crystal; space group; system; functional; remark; result
Ge3C; P-4m2, tetragonal; -; DFT-LDA; -; electronic density of states near the Fermi level (within about 0.2 eV) 0.103 states/eV per atom
Sn4AgAu3; Pmma, orthorhombic; -; LDA (VWN); -; electronic density of states near the Fermi level (within about 0.4 eV) 0.369 states/eV per atom
Na4Cl3Br; I4/mmm, tetragonal; +1.5% biaxial (100) strain at constant perpendicular cell length; HSE06@PBE; -; calculated Eg^dir 5.801 eV
Al2Ga3ScN6; Cm, monoclinic; -; GGA-PBE; -; "shortest center-to-vertex distance in the Ga coordination polyhedron 1.951 Å; maximum distance from Ga to its first-shell neighbors 2.016 Å"
Al4AsSb3; Cmmm, orthorhombic; -; rSCAN; doubtful: it includes the strain energy of another functional's geometry; formation energy from the elements 0.26 eV per atom
Ni6FeMn; P4/mmm, tetragonal; +3.6% strain applied along the [001] axis; GGA-PBE; -; mean atomic volume 11.4 Å3/atom
Sn2CoMnO6; R3, rhombohedral; (0001) in-plane biaxial strain of -2.4%; GGA-PBE; -; calculated electronic band gap 0.00 eV
Sr2N (strontium subnitride); R-3m, rhombohedral; lattice fixed to that of Ba2N; LDA (VWN); -; "electronic density of states near the Fermi level (within about 0.2 eV) 0.336 states/eV per atom; average Fermi velocity 4.805 10⁵ m/s"
Cd2HgF6; P-3m1; -3% biaxial strain in the (0001) plane; GGA-PBEsol; -; calculated Eg^dir 1.856 eV
Ga2CaSrH2F8; I4/mmm, tetragonal; (100) in-plane biaxial strain of +1%; GGA-PBEsol; -; "c-axis length 6.680 Å; mass per unit volume 3.716 g cm⁻³; average nearest-neighbour interatomic distance 1.931 Å; shortest center-to-vertex distance in the F coordination polyhedron 1.932 Å; maximum distance from F to its first-shell neighbors 1.932 Å; lattice strain perpendicular to the (100) planes -0.667 %"
Co3PtGeSi3; Pm, monoclinic; (001) in-plane biaxial strain of +2.4%; GGA-PBE; -; "a-axis lattice constant 5.425 Å; lattice parameter b 3.335 Å; c-axis length 5.897 Å; mass per unit volume 8.231 g cm⁻³; average nearest-neighbour interatomic distance 2.327 Å; shortest center-to-vertex distance in the Ge coordination polyhedron 2.373 Å"
GaYN2; P4/mmm, tetragonal; -; PET-OMat-S (machine-learned potential); -; lowest optical-branch frequency at the BZ center (negative for an imaginary mode) -246.6 cm^-1